{"formula": "hexagonal AlCOSc", "sg": "P6_3mc, No. 186", "case": "antisite Sc on the Al sublattice (Sc_Al), in the growth that favours it most", "xc": "r2SCAN with HSE06 band edges", "defect formation energy at mid-gap [eV]": 1.08}
{"formula": "tetragonal BeP2(001) slab", "sg": "P4_12_12, No. 92", "case": "BeP-terminated, with 2 P beneath, from the bulk band edges", "xc": "r²SCAN", "valence band maximum below the vacuum level [eV]": 5.50}
{"formula": "monoclinic Ag2Al2S3Te", "sg": "C2, No. 5", "case": "substitutional Mg impurity at the Al site (Mg_Al), in the growth that favours it most", "xc": "r2SCAN with HSE06 band edges", "remark": "further charges may be stable", "formation energy at the VBM for charge state 0 [eV]": 1.51, "formation energy at the VBM for charge state -1 [eV]": 2.16}
{"formula": "C15 Al2Ca(110) slab", "sg": "Fd-3m, No. 227", "case": "terminated by a half-occupied layer of Al, with CaAl beneath", "xc": "r²SCAN", "γ_surf [J/m²]": 1.06}
{"formula": "fergusonite GdNbO4(010) slab", "case": "terminated by 2 O, with Gd beneath, from the bulk band edges", "xc": "r²SCAN", "valence band maximum below the vacuum level [eV]": 7.56}
{"formula": "cubic Laves phase NpOs2(111) slab", "case": "terminated by a half-occupied layer of Os, with Np beneath", "xc": "r²SCAN", "γ_surf [J/m²]": 2.15}
{"formula": "3C-CSi", "sg": "F-43m, No. 216", "case": "complex formed by a substitutional Al impurity at the Si site and a missing Si atom (Al_Si–v_Si)", "xc": "HSE", "remark": "Al_Si–v_Si can rearrange into a lower defect", "total magnetisation (charge state -2) [Bohr magnetons]": 3}
{"formula": "elpasolite Cl6Cs2ErNa", "case": "interstitial Cl (Cl_i)", "xc": "HSE", "remark": "4f levels left out", "ε(+/0) − Ev [eV]": 1.57, "Ec − ε(+/0) [eV]": 5.14, "ε(0/-) − Ev [eV]": 1.94, "Ec − ε(0/-) [eV]": 4.78}
{"formula": "rhombohedral O12S3Y2(01-12) slab", "sg": "R-3c, No. 167", "case": "O-terminated, with SO2 beneath, from the bulk band edges", "xc": "HSE", "valence band maximum below the vacuum level [eV]": 9.33}
{"formula": "cubic ordered Cd0.875Zn0.125Te", "sg": "F-43m, No. 216", "case": "antisite Te on the Zn sublattice (Te_Zn), in the growth that favours it most", "xc": "r2SCAN+rVV10 with HSE06 band edges", "formation energy at the VBM for charge state +2 [eV]": 0.81, "formation energy at the VBM for charge state +1 [eV]": 0.82, "formation energy at the VBM for charge state 0 [eV]": 1.26, "formation energy at the VBM for charge state -1 [eV]": 2.47, "formation energy at the VBM for charge state -2 [eV]": 3.75}
{"formula": "orthorhombic BaMgPSbSr(100) slab", "sg": "Cmc2_1, No. 36", "case": "BaMgPSbSr-terminated, with BaMgPSbSr beneath", "xc": "r2SCAN+rVV10", "γ_surf [J/m²]": 0.91}
{"formula": "zircon-type ScVO4", "sg": "I41/amd", "case": "interstitial O", "xc": "HSE", "ε(2+/+) − Ev [eV]": 0.13, "Ec − ε(2+/+) [eV]": 4.11, "ε(+/0) − Ev [eV]": 1.08, "Ec − ε(+/0) [eV]": 3.17, "ε(0/2-) − Ev [eV]": 3.06, "Ec − ε(0/2-) [eV]": 1.18}
{"formula": "fluorite CaF2", "case": "complex formed by a substitutional Y impurity at the Ca site and interstitial F (Y_Ca–F_i)", "xc": "PBE0", "ε(+/0) − Ev [eV]": 1.77}
{"formula": "monoclinic InS2Tl3", "sg": "C2/m, No. 12", "xc": "r2SCAN+rVV10", "theoretical band gap [eV]": 0.00}
{"formula": "monoclinic BaN10Si7", "sg": "Pc, No. 7", "case": "missing Si atom (v_Si), site 2a at 0.42 0.03 0.34, in the growth that favours it most", "xc": "r2SCAN with HSE06 band edges", "remark": "further charges may be stable", "defect formation energy at mid-gap [eV]": 6.48}
{"formula": "hexagonal Al5Ba4(10-10) slab", "sg": "P6_3/mmc, No. 194", "case": "Al-terminated, with a half-occupied layer of Ba and Ba2Al2 beneath", "xc": "r²SCAN", "electron work function [eV]": 2.16}
{"formula": "trigonal Br2Gd2Pb", "sg": "P-3m1, No. 164", "xc": "r2SCAN+rVV10", "E_above_hull [meV/atom]": 43, "E_coh [eV atom⁻¹]": 4.37, "ρ [g/cc]": 7.05, "formation energy per atom including spin-orbit coupling [eV atom⁻¹]": -1.458}
{"formula": "hexagonal Ni5Yb(10-11) slab", "sg": "P6/mmm, No. 191", "case": "terminated by a half-occupied layer of Ni, with Ni and YbNi2 beneath", "xc": "r²SCAN", "azimuthally averaged tensile surface stress [N/m]": 0.9}
{"formula": "c-Si", "case": "complex formed by substitutional Ge and interstitial Si (Ge_Si–Si_i)", "xc": "r²SCAN", "ε(2+/0) − Ev [eV]": 0.44, "ε(0/-) − Ev [eV]": 0.81}
{"formula": "orthorhombic FeGaO3(010) slab", "case": "O-terminated, with a half-occupied layer of O and Fe beneath, from the bulk band edges", "xc": "HSE", "valence band maximum below the vacuum level [eV]": 8.15}
{"formula": "Cs2Ac2ZrSe6", "sg": "C2/m", "case": "Cs vacancy", "xc": "r2SCAN+rVV10 with HSE06 band edges", "remark": "further charges may be stable", "zero-phonon line for electron capture in charge state 0 [eV]": 2.15, "relaxation energy for electron capture in charge state 0 [eV]": 0.88, "average phonon energy ⟨ħω⟩ for electron trapping at a defect of charge 0 [meV]": 17, "lower bound on the electron–phonon coupling strength (Huang–Rhys S) for electron capture at defect charge 0": 52.5, "classical nonradiative multiphonon (NMP) barrier for electron capture in charge state 0 [eV]": 0.46, "Eem (radiative e⁻ capture, initial charge 0) [eV]": 1.27}
{"formula": "orthorhombic BaCaGa4O8(100) slab", "sg": "Imm2, No. 44", "case": "BaCaO2-terminated, with O beneath, from the bulk band edges", "xc": "HSE", "valence band maximum below the vacuum level [eV]": 6.52}
{"formula": "orthorhombic AsCuF7", "sg": "Imma, No. 74", "xc": "r²SCAN", "atomic volume [Å³/atom]": 14.0}
{"formula": "alpha-quartz SiO2", "sg": "P3221", "case": "Mg on Si's site next to Sn on Si's site", "xc": "r²SCAN", "remark": "the host may rearrange around Mg_Si–Sn_Si(+2)", "metastable ε(2+/+) − Ev [eV]": -0.42}
{"formula": "monoclinic Ag2Al2SSe3", "sg": "C2, No. 5", "case": "substitutional N impurity at the S site (N_S)", "xc": "r2SCAN with HSE06 band edges", "remark": "further charges may be stable", "unpaired electron number in the q = 0 state": 1, "unpaired electron number in the q = -1 state": 0.00}
{"formula": "triclinic BrMoO4Pr(001) slab", "sg": "P-1, No. 2", "case": "Br-terminated, with O beneath, from the bulk band edges", "xc": "r²SCAN", "remark": "4f levels left out", "valence band maximum below the vacuum level [eV]": 7.66}
{"formula": "Zn2GeSiN4", "sg": "P21", "case": "Zn vacancy, site 2a at 0.08 0 0.37", "xc": "r2SCAN with HSE06 band edges", "remark": "further charges may be stable", "zero-phonon line for electron capture in charge state -1 [eV]": 2.45, "relaxation energy for electron capture in charge state -1 [eV]": 0.68, "average phonon energy ⟨ħω⟩ for electron trapping at a defect of charge -1 [meV]": 73, "lower bound on the electron–phonon coupling strength (Huang–Rhys S) for electron capture at defect charge -1": 9.3, "classical nonradiative multiphonon (NMP) barrier for electron capture in charge state -1 [eV]": 1.16, "Eem (radiative e⁻ capture, initial charge -1) [eV]": 1.77}
{"formula": "tetragonal AgZr2(101) slab", "sg": "I4/mmm, No. 139", "case": "Ag-terminated, with Zr beneath and, on the other side, Zr-terminated, with Zr beneath", "xc": "r²SCAN", "γ_avg [J/m²]": 1.86, "azimuthally averaged mean surface stress (tensile > 0) [N/m]": 2.0}
{"formula": "tetragonal AgCuIn2S4", "sg": "I-42m, No. 121", "case": "missing S atom (v_S), in the growth that favours it most", "xc": "r2SCAN with HSE06 band edges", "remark": "further charges may be stable", "formation energy at the VBM for charge state +2 [eV]": 1.17, "formation energy at the VBM for charge state 0 [eV]": 1.39, "formation energy at the VBM for charge state -1 [eV]": 2.83}
{"formula": "orthorhombic Bi2O5Ti(100) slab", "sg": "Pnma, No. 62", "case": "O-terminated, with O and Bi beneath", "xc": "r²SCAN", "offset of the empty surface band minimum below the bulk CBM [eV]": 0.35, "azimuthally averaged tensile surface stress [N/m]": 0.0}
{"formula": "orthorhombic CaNO2Ta(100) slab", "sg": "Pmc2_1, No. 26", "case": "O-terminated, with Ta beneath, from the bulk band edges", "xc": "r²SCAN", "conduction band minimum below the vacuum level [eV]": 3.58}
{"formula": "rhombohedral AlNb2Zn3(01-12) slab", "sg": "R-3m, No. 166", "case": "terminated by a half-occupied layer of Nb, with ZnAl beneath", "xc": "r²SCAN", "electron work function [eV]": 4.15}